Computed values

crystal & case & functional & remark & result \\
\hline
unsupported (111) nanosheet comprising 2 cationic layers of orthorhombic Pca21-ZrO₂ & P_s along c, 1 × (F⁻ adsorbed on the + face, F replacing O on the − face) per cell of area 46 Å² & r²SCAN+rVV10 & not checked against measurements & mean bond length of F bound to 1 cation (at the polarization's positive face) 1.93 Å; mean Bader charge of F bound to 1 cation (at the polarization's positive face) -0.71 e; mean bond length of O bound to 2 cations (at the polarization's positive face) 1.98 Å; mean Bader charge of O bound to 2 cations (at the polarization's positive face) -1.24 e; mean bond length of O bound to 3 cations (at the polarization's positive face) 2.17 Å; mean Bader charge of O bound to 3 cations (at the polarization's positive face) -1.33 e \\
a free-standing (010) film of 2 cation layers cut from polar orthorhombic (Pca21) Hf0.5Zr0.5O2 & polar axis c, Hf and Zr in alternate planes, with 2 × (O replaced by 2 F) on each face per 27 Å² cell & r²SCAN+rVV10 & not checked against measurements; it may have no barrier to the lower form; only metastable & mean bond length of F bound to 1 cation (at the surface) 1.88 Å; mean Bader charge of F bound to 1 cation (at the surface) -0.64 e; mean bond length of F bound to 2 cations (at the surface) 2.13 Å; mean Bader charge of F bound to 2 cations (at the surface) -0.75 e; mean bond length of O bound to 4 cations (at the surface) 2.18 Å; mean Bader charge of O bound to 4 cations (at the surface) -1.34 e \\